Simulation summary

At the r2SCAN level, Zn_Co (site 1 of 4) in SnCo8Sc3 (P3m1, trigonal) (1 in 24) shows a density of states within about 0.4 eV of the Fermi level of 0.818 states/eV per atom, a spin polarisation near the Fermi level of -53.14 %, a net spin moment of the cell of 31.94 μB and a largest spin moment on one atom of 1.820 μB.
At the PBEsol level, Pd5Fe3 (Cmmm, orthorhombic) shows a density of states within about 0.4 eV of the Fermi level of 0.854 states/eV per atom, a spin polarisation near the Fermi level of -57.88 % and a largest spin moment on one atom of 3.130 μB.
At the PBEsol level, Cd_Cu (site 3 of 3) in Cu2C3S3 (P-1, triclinic) (1 in 8) (remark: doubtful: the average over energy may be far from the value at the Fermi level itself, and can even change the other way) shows a density of states within about 0.4 eV of the Fermi level of 0.160 states/eV per atom.
At the SevenNet-0 (machine-learned potential) level, Al2Pd3Ca (P6/mmm, hexagonal) shows an elastic constant C44 of 38.93 GPa, a Poisson's ratio (Hill average) of 0.339, a longitudinal speed of sound in a polycrystal of 4.947 km/s, a transverse speed of sound in a polycrystal of 2.442 km/s and an elastic Debye temperature of 310.9 K.
According to PET-MAD-S 1.6 (machine-learned potential), a neutral As-on-In antisite (site 1 of 4) in In4GaAsSb4 (R3m) (30-atom cell, from the pure elements) has a formation energy of 1.4 eV.
According to r2SCAN, the (100) face of GaPd2Ca2 (C2/c, monoclinic) (19.1 Å film) has a surface energy of 1.0 J/m2.
According to HSE06+D3(BJ), a sheet of Re2SSeTe2 (P-1) (1 layer) has a computed band gap of 1.6 eV.
At the PBEsol level, AlAuTi (F-43m, cubic) shows a formation energy of -0.5 eV/atom.
According to r2SCAN+D3(BJ), a neutral Mo vacancy (site 1 of 3) in W2Mo3S6Se4 (Cm) (30-atom cell) has a mean outward shift of the defect site's first shell of neighbours of 0.010 Å and a largest shift of a host atom of 0.244 Å.
At the PBEsol level, Ni4Co2AuIn3 (Pm) shows a volume of 15 Å³/atom.
According to SevenNet-l3i5 (machine-learned potential), CuNi2Ru (P-6m2, hexagonal) has a formation energy of 0.1 eV/atom.
At the HSE06 level, LaRh2P2 (Fmmm) shows a density of states within about 0.4 eV of the Fermi level of 0.284 states/eV per atom.